Simulation summary

C15 Al2Ca [Fd-3m] (r2SCAN structure) was studied in DFT-HSE06, where its mean Fermi velocity vF equals 9.78 ×10⁵ m/s.

Within DFT-HSE06, SrNi2Ge2 [I4/mmm] (r2SCAN structure) is found to have a mean Fermi velocity vF of 7.37 ×10⁵ m/s.

Within DFT-HSE06, BaAl₂Ge₂ [I4/mmm, tetragonal] (r2SCAN-relaxed structure) is found to have a mean Fermi velocity vF of 5.57 ×10⁵ m/s.

pyrite-type rhodium diselenide (r2SCAN-relaxed structure) was studied in r²SCAN with spin–orbit coupling, where its mean Fermi velocity vF equals 4.06 ×10⁵ m/s.

Within LAK, Cd3In [Pm-3m] (r2SCAN structure) (remark: the lattice has imaginary phonons at 295 K in one or more functionals) is found to have a mean Fermi velocity vF of 16.0 ×10⁵ m/s.

BaPb [Cmcm, orthorhombic] (r2SCAN-optimized geometry with lattice parameters c < a < b) was studied in DFT-PBEsol, where its mean Fermi velocity vF equals 5.26 ×10⁵ m/s.

BiReO₄ [Cmcm, orthorhombic] (DFT-r2SCAN optimised structure, a0 < c0 < b0) was studied in r²SCAN with spin–orbit coupling, where its mean Fermi velocity vF equals 5.81 ×10⁵ m/s.

Within LAK, TaReSi [P6̄2m, hexagonal] (r2SCAN-relaxed structure) is found to have a mean Fermi velocity vF of 3.07 ×10⁵ m/s.

AuTlSb [Pna21] (r2SCAN structure, axes c < a < b) was studied in DFT-r2SCAN (remark: without dispersion, so weakly bound layers or chains may lie too far apart), where its mean Fermi velocity vF equals 5.33 ×10⁵ m/s.

Within DFT-PBEsol, Y₆Pt₁₃Ga₄ [Im3̄m, cubic] (r2SCAN-relaxed structure) is found to have a mean Fermi velocity vF of 4.42 ×10⁵ m/s.

Within LAK, YNb₆Sn₆ [P6/mmm, hexagonal] (r2SCAN-relaxed structure) is found to have a mean Fermi velocity vF of 5.15 ×10⁵ m/s.

Within LAK, Ta2Se8I [I422] (r2SCAN structure) (remark: without dispersion, so weakly bound layers or chains may lie too far apart) is found to have a mean Fermi velocity vF of 5.61 ×10⁵ m/s.

Within DFT-r2SCAN, thallium monosulfide (TlS) [R3̄m, rhombohedral] (r2SCAN-relaxed structure) (remark: without dispersion, so weakly bound layers or chains may lie too far apart; its Fermi surface is small, so slight doping could change this greatly; it has a gap, or nearly one, in some functional, so may be no metal) is found to have a mean Fermi velocity vF of 3.72 ×10⁵ m/s.

Within DFT-r2SCAN, γ′-Cu₃Al (DFT-r2SCAN optimised structure, a0 < c0 < b0) is found to have a mean Fermi velocity vF of 10.5 ×10⁵ m/s.

Sr₃In₁₁ [Immm, orthorhombic] (r2SCAN-relaxed structure, a < b < c) was studied in DFT-HSE06, where its mean Fermi velocity vF equals 8.68 ×10⁵ m/s.

Within r²SCAN with spin–orbit coupling, MAX-phase V₂GaC (r2SCAN-relaxed structure) is found to have a mean Fermi velocity vF of 3.81 ×10⁵ m/s.

Nb₂Be₁₇ [R3̄m, rhombohedral] (r2SCAN-relaxed structure) was studied in DFT-PBEsol, where its mean Fermi velocity vF equals 5.74 ×10⁵ m/s.

Within DFT-r2SCAN, Mg3Ir [P63/mmc] (r2SCAN structure) is found to have a mean Fermi velocity vF of 7.58 ×10⁵ m/s.

Within r²SCAN with spin–orbit coupling, parkerite-type Pd₃Bi₂Se₂ (r2SCAN-relaxed structure, c < b < a) is found to have a mean Fermi velocity vF of 4.93 ×10⁵ m/s.

LuNiPb [P-62m] (r2SCAN structure) was studied in DFT-r2SCAN, where its mean Fermi velocity vF equals 5.12 ×10⁵ m/s.

Within DFT-PBEsol, BaMo3Se3 [P63/m] (r2SCAN structure) is found to have a mean Fermi velocity vF of 3.94 ×10⁵ m/s.

Within DFT-PBEsol, SrHgSn [P6₃mc, hexagonal] (r2SCAN-relaxed structure) is found to have a mean Fermi velocity vF of 5.32 ×10⁵ m/s.

Within r²SCAN with spin–orbit coupling, YNi3Ga2 [P6/mmm] (r2SCAN structure) is found to have a mean Fermi velocity vF of 4.88 ×10⁵ m/s.

Zr₂Cd [I4/mmm, tetragonal] (r2SCAN-relaxed structure) was studied in r²SCAN with spin–orbit coupling, where its mean Fermi velocity vF equals 4.56 ×10⁵ m/s.